Simulation summary

We ran a collision-limit estimate on ωB97M(2)//PBE0-D3(BJ) on the gas-phase reaction ScCp2Et → ScCp2 + Et (remark: not checked against measurements) and found that its log10 of an upper bound on the high-pressure rate constant in s⁻¹ (200 °C) is -8.0, its log10 of an upper bound on the high-pressure rate constant in s⁻¹ (300 °C) is -3.2 and its log10 of an upper bound on the high-pressure rate constant in s⁻¹ (400 °C) is 0.3.
We ran a collision-limit estimate on ωB97M(2)//PBE0-D3(BJ) on the gas-phase reaction MgCl(NEt2) → MgCl + NEt2 (remark: not checked against measurements) and found that its log10 of an upper bound on the high-pressure rate constant in s⁻¹ (200 °C) is -13.3, its log10 of an upper bound on the high-pressure rate constant in s⁻¹ (300 °C) is -7.8 and its log10 of an upper bound on the high-pressure rate constant in s⁻¹ (400 °C) is -3.9.
When the gas-phase reaction SnCl(NMe2)3 → SnCl(NMe2)2 + NMe2 is calculated with a collision-limit estimate on r2SCAN-D4//PBE0-D3(BJ) (remark: not checked against measurements), the log10 of an upper bound on the high-pressure rate constant in s⁻¹ (200 °C) is 1.1, the log10 of an upper bound on the high-pressure rate constant in s⁻¹ (300 °C) is 4.6 and the log10 of an upper bound on the high-pressure rate constant in s⁻¹ (400 °C) is 7.0.
We ran a collision-limit estimate on ωB97M(2)//PBE0-D3(BJ) on the gas-phase reaction Mn(CO)5 → Mn(CO)4 + CO (remark: not checked against measurements; far from the other functionals; a ground state's spin is unsure) and found that its log10 of an upper bound on the high-pressure rate constant in s⁻¹ (200 °C) is -7.7, its log10 of an upper bound on the high-pressure rate constant in s⁻¹ (300 °C) is -3.2 and its log10 of an upper bound on the high-pressure rate constant in s⁻¹ (400 °C) is 0.0.
When the gas-phase reaction BMeCl2 → BMeCl + Cl is calculated with a collision-limit estimate on ωB97M-V//PBE0-D3(BJ) (remark: not checked against measurements), the log10 of an upper bound on the high-pressure rate constant in s⁻¹ (200 °C) is -39.3, the log10 of an upper bound on the high-pressure rate constant in s⁻¹ (300 °C) is -29.4 and the log10 of an upper bound on the high-pressure rate constant in s⁻¹ (400 °C) is -22.4.
We ran a collision-limit estimate on CCSD(T)//PBE0-D3(BJ) on the gas-phase reaction TaCl4(NEt2) → TaCl3(NEt2) + Cl (remark: not checked against measurements) and found that its log10 of an upper bound on the high-pressure rate constant in s⁻¹ (200 °C) is -22.5, its log10 of an upper bound on the high-pressure rate constant in s⁻¹ (300 °C) is -15.5 and its log10 of an upper bound on the high-pressure rate constant in s⁻¹ (400 °C) is -10.7.
When the gas-phase reaction TaCl5(NH3) → TaCl5 + NH3 is calculated with a collision-limit estimate on ωB97M-V//PBE0-D3(BJ) (remark: not checked against measurements), the log10 of an upper bound on the high-pressure rate constant in s⁻¹ (200 °C) is 4.9, the log10 of an upper bound on the high-pressure rate constant in s⁻¹ (300 °C) is 7.1 and the log10 of an upper bound on the high-pressure rate constant in s⁻¹ (400 °C) is 8.7.
When the gas-phase reaction Y(NH2)3 → Y(NH2)2 + NH2 is calculated with a collision-limit estimate on ωB97M-V//PBE0-D3(BJ) (remark: not checked against measurements), the log10 of an upper bound on the high-pressure rate constant in s⁻¹ (200 °C) is -27.1, the log10 of an upper bound on the high-pressure rate constant in s⁻¹ (300 °C) is -19.2 and the log10 of an upper bound on the high-pressure rate constant in s⁻¹ (400 °C) is -13.6.
We ran a collision-limit estimate on ωB97M(2)//PBE0-D3(BJ) on the gas-phase reaction WCl5(NH3) → WCl5 + NH3 (remark: not checked against measurements; spin-orbit coupling is treated only roughly) and found that its log10 of an upper bound on the high-pressure rate constant in s⁻¹ (200 °C) is 4.0, its log10 of an upper bound on the high-pressure rate constant in s⁻¹ (300 °C) is 6.3 and its log10 of an upper bound on the high-pressure rate constant in s⁻¹ (400 °C) is 7.8.
We ran a collision-limit estimate on ωB97M-V//PBE0-D3(BJ) on the gas-phase reaction Cu(acac)(NCMe) → Cu(acac) + MeCN (NCMe: acetonitrile, acac: acetylacetonato) (remark: not checked against measurements) and found that its log10 of an upper bound on the high-pressure rate constant in s⁻¹ (200 °C) is 4.9, its log10 of an upper bound on the high-pressure rate constant in s⁻¹ (300 °C) is 6.9 and its log10 of an upper bound on the high-pressure rate constant in s⁻¹ (400 °C) is 8.3.
We ran a collision-limit estimate on CCSD(T)//PBE0-D3(BJ) on the gas-phase reaction In(iPr)3 → In(iPr)2 + iPr (remark: not checked against measurements) and found that its log10 of an upper bound on the high-pressure rate constant in s⁻¹ (200 °C) is -5.0, its log10 of an upper bound on the high-pressure rate constant in s⁻¹ (300 °C) is -0.7 and its log10 of an upper bound on the high-pressure rate constant in s⁻¹ (400 °C) is 2.3.
We ran a collision-limit estimate on ωB97M-V//PBE0-D3(BJ) on the gas-phase reaction PCl2(SH) → PCl2 + SH (remark: not checked against measurements) and found that its log10 of an upper bound on the high-pressure rate constant in s⁻¹ (200 °C) is -11.5, its log10 of an upper bound on the high-pressure rate constant in s⁻¹ (300 °C) is -6.5 and its log10 of an upper bound on the high-pressure rate constant in s⁻¹ (400 °C) is -3.0.
When the gas-phase reaction [Sc(SMe)3]2 → 2 Sc(SMe)3 is calculated with a collision-limit estimate on PBE0-D3(BJ) (remark: not checked against measurements), the log10 of an upper bound on the high-pressure rate constant in s⁻¹ (200 °C) is -9.3, the log10 of an upper bound on the high-pressure rate constant in s⁻¹ (300 °C) is -4.0 and the log10 of an upper bound on the high-pressure rate constant in s⁻¹ (400 °C) is -0.3.
We ran a collision-limit estimate on PBE0-D3(BJ) on the gas-phase reaction [PbF2]2 → 2 PbF2 (remark: not checked against measurements) and found that its log10 of an upper bound on the high-pressure rate constant in s⁻¹ (200 °C) is -0.3, its log10 of an upper bound on the high-pressure rate constant in s⁻¹ (300 °C) is 2.9 and its log10 of an upper bound on the high-pressure rate constant in s⁻¹ (400 °C) is 5.2.
When the gas-phase reaction Cu(acnac) → Cu + acnac (acnac: 4-methylamino-3-penten-2-onato) is calculated with a collision-limit estimate on r2SCAN-D4//PBE0-D3(BJ) (remark: not checked against measurements), the log10 of an upper bound on the high-pressure rate constant in s⁻¹ (200 °C) is -20.8, the log10 of an upper bound on the high-pressure rate constant in s⁻¹ (300 °C) is -14.2 and the log10 of an upper bound on the high-pressure rate constant in s⁻¹ (400 °C) is -9.5.
We ran a collision-limit estimate on r2SCAN-D4//PBE0-D3(BJ) on the gas-phase reaction [InH2(SH)]2 → 2 InH2(SH) (remark: not checked against measurements) and found that its log10 of an upper bound on the high-pressure rate constant in s⁻¹ (200 °C) is 3.2, its log10 of an upper bound on the high-pressure rate constant in s⁻¹ (300 °C) is 5.9 and its log10 of an upper bound on the high-pressure rate constant in s⁻¹ (400 °C) is 7.8.